Simulation summary

## Mn3Co5RuBi3 in Imm2
PBEsol results
enthalpy of formation: 0.28 eV/atom

## α-As2Se3, +2.25% (010) biaxial strain, out-of-plane dimension fixed
r2SCAN+D3(BJ) results
strain energy: 6.115 meV/atom
mean in-plane stress σ∥ (positive = tensile): 1.566 GPa

## LuInC3N6 in R3c
PBEsol results
mean atomic volume: 14.6 Å³ per atom

## YNiZnSi2 in I-4m2
HSE06 results
calculated bandgap: 0.00 eV